First-principles data

m-ZrO2 (011) slab in vacuum (P21/c, 8 cation layers), clean surface, 1×2 supercell | PBEsol on r2SCAN+rVV10 geometries (remark: not checked against measurements) | surface energy per unit area (mean of both faces): 1.49 J m-2 | ΔE_tot w.r.t. the bulk P21/c phase: 441.0 meV per cation | absolute vacuum-level difference between the two surfaces: 0.00 eV
m-Hf0.5Zr0.5O2 (111) slab in vacuum (P21/c, 5 cation layers), cations ordered in alternating Hf and Zr planes, 1 NH3 per surface, in-plane cell area 49 Å² | r2SCAN+rVV10 (remark: not checked against measurements) | surface energy per unit area (mean of both faces, relative to the crystal and free NH3 at 0 K): 1.12 J m-2 | excess energy over the bulk monoclinic (P21/c) polymorph and free NH3 molecules at 0 K: 341.6 meV per cation | mean NH3 uptake energy per molecule, relative to the adsorbate-free film (negative if downhill): -1.609 eV